Simulation summary

Task: estimate the vdW-DF-C09 result for Pd2Ge in P63/mmc.
Answer: N(E) within ~0.2 eV of E<sub>F</sub> 0.541 states/eV per atom

Q: What does rSCAN give for Hg1 Pb1 Se4 Sn2 in Cmmm?
A: The N(E) within ~0.2 eV of E<sub>F</sub> is 0.115 states/eV per atom.

Task: estimate the r²SCAN result for YPd in Pnma.
Answer: N(E) within ~0.2 eV of E<sub>F</sub> 0.621 states/eV per atom

Task: estimate the HSE result for CsCl-type RhIn in Pm-3m (-1.5% (001) biaxial strain).
Answer: N(E) within ~0.2 eV of E<sub>F</sub> 0.254 states/eV per atom and mean Fermi speed 8.849 10⁵ m/s

Q: What does HSE give for Cr5 In2 Ti1 in P-4m2?
A: The N(E) within ~0.2 eV of E<sub>F</sub> is 0.419 states/eV per atom.

Task: estimate the HISS result for Ca5PdCd4 in P4/mmm (remark: doubtful: the k-mesh, or the interpolation on it, may be too coarse).
Answer: N(E) within ~0.2 eV of E<sub>F</sub> 0.546 states/eV per atom

Task: estimate the DFT-LDA result for TiMoS2Te2 in P3m1.
Answer: N(E) within ~0.2 eV of E<sub>F</sub> 0.410 states/eV per atom

Task: estimate the HISS result for Mo5Ag2 in C2/m (on the lattice of Mo5Cu2).
Answer: N(E) within ~0.2 eV of E<sub>F</sub> 0.444 states/eV per atom

Q: What does mBEEF give for Ag1 Cd1 Y2 in P4/mmm (+2.4% (001) biaxial strain)?
A: The N(E) within ~0.2 eV of E<sub>F</sub> is 0.669 states/eV per atom, the mean Fermi speed is 4.352 10⁵ m/s and the mean in-plane stress σ<sub>∥</sub> (positive = tensile) is 2.462 GPa.

Q: What does vdW-DF2 give for NaLiRu2Se6 in C2?
A: The N(E) within ~0.2 eV of E<sub>F</sub> is 0.297 states/eV per atom.

Task: estimate the MS0 result for CoPt2Pd5 in I4/mmm (remark: doubtful).
Answer: N(E) within ~0.2 eV of E<sub>F</sub> 1.315 states/eV per atom and spin polarization P close to the Fermi level -34.53 %

Q: What does GGA-PBEsol give for Mg2Cd3SeTe4 in I4mm?
A: The N(E) within ~0.2 eV of E<sub>F</sub> is 0.282 states/eV per atom.

Q: What does GGA-PBEsol give for TiZr3SiGe in P-6m2?
A: The N(E) within ~0.2 eV of E<sub>F</sub> is 0.364 states/eV per atom.

Task: estimate the WC result for SrNiSn3 in I4mm.
Answer: N(E) within ~0.2 eV of E<sub>F</sub> 0.355 states/eV per atom

Task: estimate the HISS result for A15 triniobium aluminide in Pm-3n (under uniaxial strain of -1% in the [001] direction).
Answer: N(E) within ~0.2 eV of E<sub>F</sub> 0.841 states/eV per atom, strain-induced change in total energy -2.869 meV per atom and uniaxial stress (tension positive) 1.661 GPa

Q: What does GGA-PBEsol give for Al1 C1 Mn1 Ni2 in P4/mmm?
A: The N(E) within ~0.2 eV of E<sub>F</sub> is 0.334 states/eV per atom, the spin polarization P close to the Fermi level is -0.82 %, the Hill shear modulus is 121.2 GPa, the E<sub>VRH</sub> is 310.4 GPa, the C11 is 448.6 GPa and the C12 is 124.3 GPa.